DFT results

| formula | case | functional | result |
|---|---|---|---|
| third transition state in the aqueous cleavage of the Si-O bond of SiF-O at a bridgehead of the cage Si(OSiH2O)3SiH (a cluster model of SiO2) by HF | 3 further explicit waters, etchant at 1 mol/L, associative path; at this point: Si-O breaks | B3LYP-D4/C-PCM | r(Si–O_leaving) 2.163 Å; imag. freq. (abs. value) 104 cm^-1 |
| second intermediate in the aqueous cleavage of the Si-O bond of Si(OH)3-OH by H3PO4 | 2 further explicit waters, etchant at 1 mol/L, associative path; at this point: adduct | B3LYP-D4/C-PCM | r(Si–O_leaving) 2.062 Å |